Calculated properties

Crystal; Space group; Method; Shear modulus [GPa]; Young's modulus [GPa]
barium oxide BaO3; Aea2, #41; r2SCAN; 18; 49
hafnium tin oxide Hf2SnO2; I4/mmm, #139; r2SCAN; 41; 114
GaHf3Zr3TaO16; P1, #1; r2SCAN; 101; 260
LiSrBi intermetallic; Pnma, #62; r2SCAN; 25; 60